1. K2Na2OICl (I4mm): PBE0 (remark: doubtful: it includes the strain energy of another functional's geometry) energy of mixing from K2Na2OI2 and K2Na2OCl2 in the I4/mmm structure 12.89 meV/atom